Calculated properties

Na3BeH5 [I4/mcm] / r²SCAN+rVV10 (remark: the crystal is unstable) / energy required to liberate one H2 molecule: 0.98 eV per molecule
LiMnIrH6 [F-43m] / r2SCAN meta-GGA / energy required to liberate one H2 molecule: 0.30 eV per molecule / mass of H2 liberated in step 1 per unit mass of starting material: 1.55 %
Rb3Ir2H9 [P63/mmc] / r2SCAN meta-GGA / energy required to liberate one H2 molecule: 0.71 eV per molecule / mass of H2 liberated in step 1 per unit mass of starting material: 0.47 %
LaMg2H7 [P41212] / r2SCAN meta-GGA / energy required to liberate one H2 molecule: 0.80 eV per molecule / mass of H2 liberated in step 1 per unit mass of starting material: 2.07 %